Computed values

Sc6Ni5Sn (space group Cmmm)
functional: DFT-r2SCAN
3d-projected electron count per Sc site in the occupied bands: 1.9
band center ε_3d − EF of occupied Sc states: -2.09 eV
3d-projected electron count per Ni site in the occupied bands: 8.9
band center ε_3d − EF of occupied Ni states: -1.94 eV
5s-projected electron count per Sn site in the occupied bands: 1.4
band center ε_5s − EF of occupied Sn states: -8.25 eV

monoclinic RbH2PO4 (space group P21/c)
functional: DFT-r2SCAN
4p-projected electron count per Rb site in the occupied bands: 6.0
occupied Rb 4p band center relative to the valence band maximum: -8.11 eV
1s-projected electron count per H site in the occupied bands: 0.4
occupied H 1s band center relative to the valence band maximum: -7.50 eV
3p-projected electron count per P site in the occupied bands: 1.1
occupied P 3p band center relative to the valence band maximum: -4.89 eV

Ag4ZnGa5 (space group C2/m)
functional: DFT-r2SCAN
4d-projected electron count per Ag site in the occupied bands: 9.8
band center ε_4d − EF of occupied Ag states: -5.26 eV
3d-projected electron count per Zn site in the occupied bands: 10
band center ε_3d − EF of occupied Zn states: -7.87 eV
4s-projected electron count per Ga site in the occupied bands: 1.2
band center ε_4s − EF of occupied Ga states: -6.37 eV

Cr5Rh6Ga (space group Immm)
functional: DFT-r2SCAN
4p-projected electron count per Ga site in the occupied bands: 2.3
band center ε_4p − EF of occupied Ga states: -3.73 eV

Th5GeSe4 (space group Immm)
functional: r2SCAN+rVV10
6d-projected electron count per Th site in the occupied bands: 2.8
band center ε_6d − EF of occupied Th states: -3.20 eV
5f-projected electron count per Th site in the occupied bands: 0.6
band center ε_5f − EF of occupied Th states: -1.79 eV
4s-projected electron count per Ge site in the occupied bands: 1.2
band center ε_4s − EF of occupied Ge states: -8.40 eV

CuScS2 (space group Pnma)
functional: DFT-r2SCAN
3d-projected electron count per Cu site in the occupied bands: 9.7
occupied Cu 3d band center relative to the valence band maximum: -2.09 eV
3d-projected electron count per Sc site in the occupied bands: 1.7
3p-projected electron count per S site in the occupied bands: 4.9
occupied S 3p band center relative to the valence band maximum: -3.47 eV

AuCrSnSe3 (space group Cmcm)
functional: DFT-r2SCAN
5d-projected electron count per Au site in the occupied bands: 9.6
band center ε_5d − EF of occupied Au states: -4.24 eV
3d-projected electron count per Cr site in the occupied bands: 4.7
band center ε_3d − EF of occupied Cr states: -2.39 eV
5s-projected electron count per Sn site in the occupied bands: 1.8
band center ε_5s − EF of occupied Sn states: -6.27 eV

Nb3V8Mo (space group P3m1)
functional: DFT-r2SCAN
4d-projected electron count per Nb site in the occupied bands: 4.3
band center ε_4d − EF of occupied Nb states: -1.68 eV
3d-projected electron count per V site in the occupied bands: 4.0
band center ε_3d − EF of occupied V states: -1.42 eV
4d-projected electron count per Mo site in the occupied bands: 5.3
band center ε_4d − EF of occupied Mo states: -1.88 eV